## L12 CrPt3 (No. 221)
r²SCAN results
remark: doubtful: it includes the strain energy of another functional's geometry
formation energy: -0.33 eV/atom

## trigonal TaW3Se6Te2 (No. 156)
rVV10 results
density of states within about 0.4 eV of the Fermi energy: 0.252 states/eV per atom

## orthorhombic MgAl2O4 (No. 63), zinc atom occupying a magnesium lattice site, 1 out of 6
GGA-PBEsol results
energy of substitution: 2.96 eV

## tetragonal MgZn2S3 (No. 119), neutral sulfur monovacancy (next to 4 Zn), 30-atom cell, μi = μi(pure element)
LDA results
remark: doubtful: it includes the strain energy of another functional's geometry
E_form: 4.33 eV

## monoclinic Sc5NO5 (No. 12), (100) face, thickness t = 14.0 Å
r²SCAN results
WF: 2.61 eV

## orthorhombic MgZn2HgSTe3 (No. 38)
GGA-PBEsol results
D_calc: 5.623 g/cc
mean nearest-neighbor separation: 2.548 Å
a-axis lattice constant: 4.330 Å
lattice parameter b: 8.534 Å
c-axis lattice parameter: 12.32 Å
average distance d_avg from Zn to the 4 nearest atoms: 2.573 Å

## Ta5Fe (C2/m)
HSE results
formation energy: 0.05 eV/atom

## monoclinic MoSi2O6 (No. 15), (001) face, thickness t = 4.9 Å
GGA-PBEsol results
calculated Eg^dir: 0.326 eV

## Hf4C3N, (110) film, about 11 Å thick ({100} on the underlying cubic axes), with Ge for the outermost C
rev-vdW-DF2 results
WF: 4.57 eV

## Mn7Co (Fm-3m), Ga substituting for Co, 1 in 4
PET-OMat-S (machine-learned potential) results
energy of substitution: 0.18 eV

## orthorhombic Ca2PtP (No. 38), (010) face, thickness t = 8.6 Å
HSE results
calculated energy gap: 0.00 eV

## trigonal CsCdVCl6 (No. 149), neutral hydrogen interstitial, 27-atom simulation cell
WC results
M_tot per cell: 7 μB
largest local spin magnetic moment μ_spin: 2.132 μB